Calculations on Sr(H2PO2)2 in C2/c with r2SCAN+rVV10 yield a lattice vibrational free energy at 50 K of 145 meV atom⁻¹, a lattice vibrational free energy at 100 K of 144 meV atom⁻¹, a lattice vibrational free energy at 200 K of 136 meV atom⁻¹, a lattice vibrational free energy at 298 K of 122 meV atom⁻¹, a lattice vibrational free energy at 600 K of 56 meV atom⁻¹ and a lattice vibrational free energy at 1000 K of -76 meV atom⁻¹.